Crystal & Space group & System & Method & Remark & Highest stable charge state [e] & Lowest stable charge state q_min [e] \\
\hline
rhombohedral LaAlO3 & R-3c & H-Mg pair (H_i–Mg_Al) & DFT-HSE06 & a level of Mg_Al–H_i may be missing; shallow levels aren't counted & 2 & -2 \\